Computed values

Compound, Symmetry, Method, Formation energy [eV per atom]
orthorhombic Ag2PbSiO4, Pmmm, PBE+D3(BJ), -0.81